Simulation summary

Within r2SCAN+rVV10, the (001) surface of CaFeC (P4/nmm, tetragonal) is found to have a work function of 3.7 eV.
The (111) surface of MgIrIn (Pmmm, orthorhombic) was studied in r2SCAN meta-GGA, where its work function equals 4.2 eV.